crystal; symmetry; system; theory; remark; result
CaIrGa3; I4mm; (100) surface plane, 8.4 Å thick film; r2SCAN+SOC; doubtful: it includes the strain energy of another functional's geometry; surface formation energy 1.0 J/m^2
zinc-blende beryllium polonide; -; -; DD-PBE0; -; "theoretical maximum gap around the Fermi energy 2.202 eV; theoretical energy of the lowest unoccupied state relative to the highest occupied state 2.202 eV"
ordered Ta0.875Nb0.125C; P2/m; neutral C vacancy (site 3 of 4), 32-atom cell, chemical potentials of the pure elements; HSE06; doubtful: it includes the strain energy of another functional's geometry; energy of formation 0.6 eV
TiPtS2Se2; Pm; -; r2SCANh+SOC; -; "theoretical maximum gap around the Fermi energy 1.020 eV; theoretical energy of the lowest unoccupied state relative to the highest occupied state 1.020 eV"
HfTiTaPd; P4mm; (110) surface plane, 6.8 Å thick film; PBEsol; -; surface formation energy 2.3 J/m^2
Ni3AgSn2Bi; Cm; (010) surface plane, 4.2 Å thick film; PET-OMat-S (machine-learned potential); -; surface formation energy 0.8 J/m^2
Au2Cu13; P-1; (001) surface plane, 11.0 Å thick film; r²SCAN; -; WF 4.5 eV
alpha-VIr; Cmmm; (100) surface plane, 8.6 Å thick film; HSE12s; -; mean density of states in a window of roughly ±0.2 eV centred on E_F 0.697 states/eV per atom
Ga2BN3; Imm2; (100) surface plane, 7.4 Å thick film; r²SCAN; -; "average nearest-neighbour interatomic distance 1.659 angstrom; slab thickness between the outermost nuclei 5.955 angstrom; shortest interatomic contact 1.453 angstrom"
Sc4Ni5Zn; P4/mmm; neutral C interstitial defect, 40-atom cell, chemical potentials of the pure elements; SG4; doubtful: it includes the strain energy of another functional's geometry; energy of formation -0.2 eV
Hf2TiMo9; Immm; -; HSE06; -; "mean density of states in a window of roughly ±0.4 eV centred on E_F 0.504 states/eV per atom; mixing energy relative to TiMo3 and HfMo3 in the Immm structure 6.076 meV per atom"
Rb2ZnP2Se6; P-1; Sb replacing Se (site 5 of 6), 1 out of 24; SCAN+rVV10; -; "cell spin magnetic moment 1.001 μB; highest spin magnetic moment among all atomic sites 0.286 μB"
wurtzite boron phosphide; P63mc; Sb replacing P, 1 out of 36; SevenNet-l3i5 (machine-learned potential); -; substitution energy 2.3 eV
YIrSn; Pnma; (001) surface plane, 4.0 Å thick film; HSE06; -; theoretical VBM–CBM gap 0.0 eV
CrCo2Ge; Fm-3m; (110) surface plane, 8.0 Å thick film; HSE06; -; theoretical VBM–CBM gap 0.0 eV
Bi2Sb4SeTe8; C2/m; sheet, 1 layer; PBEsol+D3(BJ); -; IP 5.0 eV
γ′-Pt3Al; -; Mn replacing Pt, 1 out of 24; PBEsol+SOC; -; "mean density of states in a window of roughly ±0.4 eV centred on E_F 0.537 states/eV per atom; cell spin magnetic moment 4.005 μB; highest spin magnetic moment among all atomic sites 3.482 μB; highest atom-resolved orbital moment m_L in absolute value 0.062 μB"
KAsF6; C2/m; (001) surface, 4.2 Å film; HSE06; -; IP 11.1 eV
Fe8Pt; I4/mmm; -; r²SCAN; -; "mean density of states in a window of roughly ±0.2 eV centred on E_F 0.431 states/eV per atom; spin polarization near the Fermi level -49.00 %; highest spin magnetic moment among all atomic sites 2.789 μB"
Ba4NiSbO8; Cmmm; -; PBEsol; doubtful: the moment doesn't fit the electron count, so bands are partly filled on this k-mesh; highest spin magnetic moment among all atomic sites 0.720 μB
Sn2Ge5Si; Pmm2; Ga substituting for Si, 1 in 4; r²SCAN; -; "unit-cell parameter a 4.158 angstrom; lattice constant b 4.123 angstrom; c 11.85 angstrom; ⟨d⟩ from the doped site to its 4 NNs 2.545 angstrom; change in cell volume per atom 0.156 %"
CaRuGa2; R-3m; Ir replacing Ru, 1 out of 8; HSE06; -; mean density of states in a window of roughly ±0.4 eV centred on E_F 0.375 states/eV per atom
ordered InSe0.5S0.5; Pmn21; (110) surface plane, 7.6 Å thick film; vdW-DF3-opt1; -; IP 5.8 eV
Zr4N; Pm-3m; O substituting for N, 1 in 8; r2SCAN+rVV10; -; mean density of states in a window of roughly ±0.4 eV centred on E_F 0.795 states/eV per atom